First-principles data

[isotropic Eliashberg theory in PBEsol] RbCd2Bi2 (space group No. 139): Tc (isotropic Migdal–Eliashberg) = 1.3 K
[isotropic Eliashberg theory in PBEsol] Ir2Pt7B (space group No. 187): Tc (isotropic Migdal–Eliashberg) = 0.8 K
[isotropic Eliashberg theory in PBEsol] ScNi2P2 (space group I4/mmm): Tc (isotropic Migdal–Eliashberg) = 0.0 K
[isotropic Eliashberg theory in PBEsol] CaNiGeH (space group No. 129): Tc (isotropic Migdal–Eliashberg) = 0.1 K
[isotropic Eliashberg theory in PBEsol] NbO (space group No. 221): Tc (isotropic Migdal–Eliashberg) = 1.4 K [experimental value: superconducting temperature 1.25 K (NaCl structure)]
[isotropic Eliashberg theory in PBEsol] CoBe4Si (space group No. 216): Tc (isotropic Migdal–Eliashberg) = 0.7 K
[isotropic Eliashberg theory in PBEsol] rock-salt SnAs (space group No. 225): Tc (isotropic Migdal–Eliashberg) = 0.7 K [experimental value: superconducting temperature 3.5 K (NaCl structure)]
[isotropic Eliashberg theory in PBEsol] ThPb (space group No. 225): Tc (isotropic Migdal–Eliashberg) = 0.0 K
[isotropic Eliashberg theory in PBEsol] Ho5Tl3 (space group No. 12): Tc (isotropic Migdal–Eliashberg) = 2.3 K